First-principles data

## wurtzite AlN (P63mc), Ti on Al's site next to Y on Al's site, charge -1, spin 1, about Cs symmetry, nucleus: Al with 4 N at 1.81 to 1.92 Å, 3.32 Å from the atom with the most spin, mean of 2 alike
r²SCAN on HSE06 geometries results
remark: the sign means little, as η is near 1
aluminum-27 nuclear quadrupole coupling eQV_zz/h: 5.74 MHz